Computed values

r2SCAN run on Co-Pt-Ni compound Co4PtNi in No. 25, (110) face, d_slab = 6.2 Å finished: magnetic moment = 1.48 μB per atom
r2SCAN run on Ni-In compound Ni3In in No. 194 finished: magnetic moment = 0.22 μB per atom
PBEsol run on Mn2Ge (manganese germanide) in No. 189, (10-10) face, d_slab = 16.7 Å finished: magnetic moment = 1.88 μB per atom
HSE12s run on SrFe2NAs in Cmcm, (100) surface, 5.8 Å film finished: magnetic moment = 1.33 μB per atom
PBEsol run on MnHgTe2 (manganese mercury telluride) in No. 166, (11-20) face, d_slab = 5.7 Å finished: magnetic moment = 0.78 μB per atom
PBEsol run on MgTmSn in I4/mmm finished: magnetic moment = 0.48 μB per atom
MS-PBEl run on Ruddlesden-Popper Fe2Sr3O6 (remark: not the ground state) finished: magnetic moment = 0.84 μB per atom
LDA run on FeGeOS in No. 19 finished: magnetic moment = 0.30 μB per atom
LDA run on VSnS4 (vanadium tin sulfide) in No. 31, two-dimensional crystal, 1-layer slab finished: magnetic moment = 0.12 μB per atom
r2SCAN+rVV10 run on Mn-Ni-Cu compound MnNiCu2 in No. 119, (100) face, d_slab = 3.6 Å finished: magnetic moment = 1.24 μB per atom
HSEsol run on Ni-Pt-Pd-Al compound Ni5Pt3Pd6Al2 in No. 5 (remark: doubtful) finished: magnetic moment = 0.34 μB per atom
PBEsol run on Pt-Ag compound Pt5Ag6, film with its surfaces parallel to the (100) planes, thickness ≈ 9 Å, indexed as {211} in the underlying cubic cell, Ni substituted for the outermost Pt finished: magnetic moment = 0.12 μB per atom
HSE06 run on TiMnS4 (titanium manganese sulfide) in No. 10, two-dimensional crystal, 2L finished: magnetic moment = 0.50 μB per atom
PBEsol run on Ti2IrO5 (titanium iridium oxide) in No. 12 finished: magnetic moment = 0.03 μB per atom
PBEsol run on hexagonal TbH3O3 in No. 176, (0001) face, d_slab = 8.8 Å finished: magnetic moment = 0.86 μB per atom
r2SCAN run on Co-Al compound Co8Al in No. 139, (001) face, d_slab = 5.2 Å finished: magnetic moment = 1.62 μB per atom